Calculated properties

Sr6Ti2V3O16 (I4/mmm) was studied in SCAN (remark: the magnetic order is undecided), where its largest atom-resolved magnetic moment equals 0.84 Bohr magnetons, its μ_0M_s equals 0.11 T, its absolute DOS spin polarization at E_F equals 99 % and its lowest energy among non-FM spin configurations, referenced to FM equals 0.0 meV per magnetic atom.

Within r2SCAN+rVV10, wurtzite-derived zinc titanium nitride is found to have a calculated density of 4.94 g/cm³, an energy above the lowest-energy combination of other phases of -40 meV atom⁻¹ and a cohesive energy E_c of 5.15 eV per atom.

Within HSE06, Au1 Ca8 Gd15 O32 (C2/m) is found to have a theoretical electronic band gap of 3.79 eV.

Within HSE06, Cl10 Mg3 Rb4 (I4/mmm) is found to have a theoretical direct gap E_g^dir of 6.40 eV.

Cd5 Pt2 (Ibam) was studied in r2SCAN, where its magnetic moment per atom equals 0.00 μ_B/atom.

C14 Laves phase KAu2 (P63/mmc) was studied in r2SCAN, where its incompressibility equals 62 GPa.

K2 N3 O3 Zr4 (0001) (P3̄m1) was studied in r2SCAN, where its surface energy γ equals 0.48 J/m².

Within the study of a defect in HSE06 (with r2SCAN's lattice and size correction), a nitrogen vacancy defect in Ga2 N4 Sn1 Zn1 (Pmn2₁) is found to have a HSE06-calculated depth of the deepest anion vacancy defect level, measured from the nearer of the VBM and CBM of 0.12 eV.